## HfTiSi4 (space group F222, orthorhombic), biaxially strained by +2.4% in the (001) plane
DFT-PBEsol results
density of states within about 0.2 eV of the Fermi energy: 0.353 states/eV per atom
direction-averaged in-plane stress σ_ip (positive for tension): 6.886 GPa

## Ag2VPO6 (space group C2/m, monoclinic), biaxially strained by +2% in the (100) plane
DFT (LDA) results
theoretical energy gap: 1.82 eV

## LiO2 (space group Pa-3), at 2.5 GPa
DFT-r2SCAN results
lattice parameter a: 4.709 Å
ρ: 2.476 g cm⁻³
average nearest-neighbour interatomic distance: 1.574 Å
minimum first-shell distance around O: 1.340 Å
maximum distance from O to its first-shell neighbors: 1.340 Å
ΔV/V_0: -3.796 %

## Mn3Co4Al (space group Cmmm, orthorhombic), biaxially strained by +1.5% in the (001) plane
DFT-PBEsol results
density of states within about 0.2 eV of the Fermi energy: 0.634 states/eV per atom
spin polarization around the Fermi energy: 86.50 %
maximum spin magnetic moment on a single atom: 2.706 μ_B
strain energy E_s: 4.816 meV atom⁻¹
direction-averaged in-plane stress σ_ip (positive for tension): 4.564 GPa

## PdCo2Pt5Ni2 (space group P2/m, monoclinic), -2% axial strain in the [100] direction
vdW-DF2 results
density of states within about 0.2 eV of the Fermi energy: 1.217 states/eV per atom
spin polarization around the Fermi energy: -41.21 %
maximum spin magnetic moment on a single atom: 1.799 μ_B

## NbWMoS6 (space group P3m1)
rVV10 results
lowest Γ-point phonon frequency excluding acoustic modes (imaginary reported as negative): 23.32 cm^-1

## Nb5V2 (space group I4/mmm, tetragonal)
WC results
density of states within about 0.2 eV of the Fermi energy: 1.546 states/eV per atom

## Fe2Ga (space group P-3m1, trigonal)
LDA+SOC results
theoretical energy gap: 0.00 eV